First-principles data

Task: estimate the HSE06 on r²SCAN geometries result for an In atom (bonded to 5 O; 3.17 Å from the defect) at an O vacancy holding two H (charge 0; as two H on metals; the missing O was bonded to 1 In, 1 Ga and 1 Zn; nearest metals Zn at 2.1 Å, In at 2.1 Å, Zn at 2.7 Å, Ga at 3.0 Å and Ga at 3.1 Å) in a-InGaZnO4 (cooling rate 3 K/ps) (remark: such values missed their lab check, which had only other elements; a learned potential made the glass).
Answer: quadrupole coupling C_Q of ¹¹⁵In 297 MHz